Hf3ZrC2N2 (C2/m), (010) surface, 4.9 Å film; HSE (remark: doubtful: it includes the strain energy of another functional's geometry); surface energy γ 3.60 J/m2
orthorhombic Ca4AuSnN2 (010) (Amm2, no. 38), film thickness 3.5 Å; PET-MAD-S 1.6 (machine-learned potential) (remark: doubtful: the cells may differ in a second way, such as a distortion that only some of them made, so their differences needn't come from the stated change); surface energy γ 0.88 J/m2
tetragonal Na2MgSnSe4 (100) (I-4, no. 82), film thickness 10.3 Å; LDA (remark: doubtful: it includes the strain energy of another functional's geometry); surface energy γ 0.42 J/m2
monoclinic Rh2CuAl8 (010) (C2/m, no. 12), film thickness 13.6 Å; r²SCAN+SOC; surface energy γ 1.09 J/m2
tetragonal Cu2ZnBr4 (101) (I-42m, no. 121), film thickness 10.0 Å; GGA-PBEsol; surface energy γ 0.11 J/m2
Sr4Mg3Zn2 (C2/m), (110) surface, 12.8 Å film; PET-OMat-S (machine-learned potential); surface energy γ 0.54 J/m2
tetragonal YRh2GaSi (100) (P4/nmm, no. 129), film thickness 6.1 Å; HSE (remark: doubtful: it includes the strain energy of another functional's geometry); surface energy γ 1.59 J/m2
Rb3K2AgSb2 (R-3m), (11-20) surface, 9.1 Å film; r²SCAN; surface energy γ 0.35 J/m2
trigonal CoAg3Cu2 (11-20) (P3m1, no. 156), film thickness 6.8 Å; GGA-PBEsol; surface energy γ 1.30 J/m2
monoclinic TlAuI6 (100) (C2/m, no. 12), film thickness 7.2 Å; LDA; surface energy γ 0.27 J/m2
rhombohedral Ta2W3Mo2 (10-11) (R-3m, no. 166), film thickness 11.4 Å; r²SCAN+SOC; surface energy γ 3.55 J/m2
Ag3AuSe2 (R32), (10-10) surface, 8.4 Å film; GGA-PBEsol; surface energy γ 0.20 J/m2
tetragonal Y2ZnAl (110) (P4/mmm, no. 123), film thickness 5.0 Å; r²SCAN; surface energy γ 1.18 J/m2
tetragonal PtCu2Al (100) (I-4m2, no. 119), film thickness 5.6 Å; r²SCAN+SOC (remark: doubtful: it includes the strain energy of another functional's geometry); surface energy γ 1.80 J/m2
tetragonal Hf5Co4Pd (110) (P4/mmm, no. 123), film thickness 8.8 Å; GGA-PBEsol; surface energy γ 1.78 J/m2
monoclinic Mg2Nb2O7 (110) (C2/m, no. 12), film thickness 5.2 Å; GGA-PBEsol; surface energy γ 0.82 J/m2
tetragonal ScFe4Si2 (001) (P4_2/mnm, no. 136), film thickness 7.4 Å; GGA-PBEsol; surface energy γ 2.81 J/m2
hexagonal ZrTiSn (10-10) (P-62m, no. 189), film thickness 19.3 Å; LDA (remark: doubtful: it includes the strain energy of another functional's geometry); surface energy γ 2.24 J/m2
Ti4Ga5Sn (P4/m), (110) surface, 13.4 Å film; HSEsol (remark: doubtful: it includes the strain energy of another functional's geometry); surface energy γ 2.19 J/m2
tetragonal Ni4Cu3Al (100) (I4/mmm, no. 139), film thickness 7.2 Å; EAM (force field); surface energy γ 1.59 J/m2
orthorhombic AgSn5 (100) (Cmmm, no. 65), film thickness 5.0 Å; r²SCAN; surface energy γ 0.20 J/m2
rhombohedral CaScSe2 (11-20) (R-3m, no. 166), film thickness 5.9 Å; GGA-PBEsol; surface energy γ 0.93 J/m2
ZnVO3 (Cmcm), (010) surface, 20.3 Å film; BEEF-vdW (remark: doubtful: it includes the strain energy of another functional's geometry); surface energy γ 0.75 J/m2
Ti3CN2 (P4/nmm), (100) surface, 6.0 Å film; GGA-PBEsol; surface energy γ 3.35 J/m2